Computed values

Calculations on a (100) film of YZnSn2 (about 9 Å thick, with Si for the outermost Sn) with GGA-PBEsol yield a DOS within ~0.2 eV of E_F of 0.433 states/eV per atom.
With r2SCAN-L, we obtain for a (100) film of Au4Cu5Zn (about 13 Å thick (on the ordered crystal's own axes)) (remark: doubtful) a DOS within ~0.2 eV of E_F of 0.295 states/eV per atom.